a-Si3N4 surface bearing 4.3 NH2 groups and 4.3 NH groups per nm², reaction N-H* + HfCp2Me2 → N-Hf(C5H5)2Me* + CH4 (HfCp2Me2 = bis(cyclopentadienyl)dimethylhafnium) at a full inhibitor layer of acetylacetone (enol) (bound by Hacac + NH2* → C5H7O2* + NH3; 3.4 per nm²), less one molecule per cell,, A = 1.16 nm², P = 10 Pa
functional: transition-state theory on optB88-vdW//r²SCAN+rVV10
remark: not checked against measurements; its edge-sharing tetrahedra may be unusually reactive; one patch of a glass that a learned potential made; the slab has a lower form; with estimated vibrations
log10 of the net rate per site in s⁻¹, ignoring competing reactions (150 °C): -23.9
log10 of the net rate per site in s⁻¹, ignoring competing reactions (250 °C): -19.9
log10 of the net rate per site in s⁻¹, ignoring competing reactions (350 °C): -17.2

amorphous SiO2 surface with an OH density of 4.1 nm⁻², reaction [C4H12NSi]* + Mo(PhEt)2 → [C4H12NSi]Mo(PhEt)* + PhEt (Mo(PhEt)2 = bis(ethylbenzene)molybdenum) at a full inhibitor layer of bis(dimethylamino)dimethylsilane (bound by SiMe2(NMe2)2 + H* → SiC4H12N* + C2H7N; 2.1 per nm²), A = 1.45 nm², P = 10 Pa
functional: transition-state theory on optB88-vdW//r²SCAN+rVV10
remark: not checked against measurements; from a constrained structure, not a true saddle; one patch of a glass that a learned potential made; the slab has a lower form; with estimated vibrations
log10 of the net rate per site in s⁻¹, ignoring competing reactions (150 °C): -17.3
log10 of the net rate per site in s⁻¹, ignoring competing reactions (250 °C): -13.8
log10 of the net rate per site in s⁻¹, ignoring competing reactions (350 °C): -11.4

amorphous Al2O3 surface with an OH density of 7.2 nm⁻², reaction O-H* + AlMe2(OiPr) → O-AlMe2* + iPrOH (AlMe2(OiPr) = isopropoxodimethylaluminium) at a full inhibitor layer of (dimethylamino)trimethylsilane (bound by SiMe3(NMe2) + H* → SiC3H9* + C2H7N; 2.7 per nm²), less one molecule per cell,, A = 1.11 nm², P = 10 Pa
functional: transition-state theory on r²SCAN+rVV10
remark: not checked against measurements; one patch of a glass that a learned potential made; the slab has a lower form; with estimated vibrations
log10 of the net rate per site in s⁻¹, ignoring competing reactions (150 °C): 4.4
log10 of the net rate per site in s⁻¹, ignoring competing reactions (250 °C): 4.3
log10 of the net rate per site in s⁻¹, ignoring competing reactions (350 °C): 4.3

bare W(110), reaction HfCp(NMe2)3 → C11H22HfN3* + H* (by C-H scission; HfCp(NMe2)3 = (cyclopentadienyl)tris(dimethylamido)hafnium) at a full inhibitor layer of trichloro(propyl)silane (bound by Si(nPr)Cl3 → SiC3H7* + 3 Cl*; 1.3 per nm²), 1.48 nm² cell, gas at 10 Pa
functional: transition-state theory on optB88-vdW//r²SCAN+rVV10
remark: not checked against measurements; assumes that the H is carried off; the inhibitors move aside, over an unknown barrier; with estimated vibrations
log10 of the net rate per site in s⁻¹, ignoring competing reactions (150 °C): 0.0
log10 of the net rate per site in s⁻¹, ignoring competing reactions (250 °C): -1.4
log10 of the net rate per site in s⁻¹, ignoring competing reactions (350 °C): -2.3

clean Ru(0001) surface, reaction [C4H10O3P]H* + MoCl5 → [C4H10O3P]MoCl4* + HCl at a full inhibitor layer of butylphosphonic acid (bound by BuPO3H2 → PC4H10O3* + ½ H2; 5.7 per nm²), A = 1.57 nm², P = 10 Pa
functional: transition-state theory on optB88-vdW//r²SCAN+rVV10
remark: not checked against measurements; each molecule is taken to wait as the bound ion; from a constrained structure, not a true saddle; the adsorbed precursor is ionized, so this holds only at about one per cell; the final products' energy is unknown; the reference layer relaxed to a lower form; with estimated vibrations
log10 of the net rate per site in s⁻¹, ignoring competing reactions (250 °C): -30.5
log10 of the net rate per site in s⁻¹, ignoring competing reactions (400 °C): -21.7
log10 of the net rate per site in s⁻¹, ignoring competing reactions (550 °C): -17.8

amorphous HfO2 surface with an OH density of 6.7 nm⁻², reaction Hf(NMe2)4 → HfC8H24N4(H)* (in which the surface's O-H bond parts, with what it took from the surface in brackets; Hf(NMe2)4 = tetrakis(dimethylamido)hafnium) at a full inhibitor layer of butylamine (bound by BuNH2 + OH* → C4H10N* + H2O; 4.2 per nm²), less one molecule per cell,, A = 1.19 nm², P = 10 Pa
functional: transition-state theory on optB88-vdW//r²SCAN+rVV10
remark: not checked against measurements; from a constrained structure, not a true saddle; one patch of a glass that a learned potential made; the product can fall back, so it assumes a further step that takes 1 s; the top may be a constrained point on the way into the layer; with estimated vibrations
log10 of the net rate per site in s⁻¹, ignoring competing reactions (150 °C): -9.8
log10 of the net rate per site in s⁻¹, ignoring competing reactions (250 °C): -11.9
log10 of the net rate per site in s⁻¹, ignoring competing reactions (350 °C): -13.3